First-principles data

P_i in zincblende gallium antimonide (F-43m, #216) was studied in DD-RSH-CAM, where its distance from the P atom to its nearest neighbour, Ga (charge +1) equals 2.27 Å, its distance from the P atom to its nearest neighbour, Ga (charge 0) equals 2.27 Å and its distance from the P atom to its nearest neighbour, Ga (charge -1) equals 2.24 Å.